First-principles data

DFT (PBEsol) predicts that nickel has a bulk modulus B0 of 231 GPa. As measured, Ni (Fm-3m) has a bulk modulus of 180 GPa (fcc).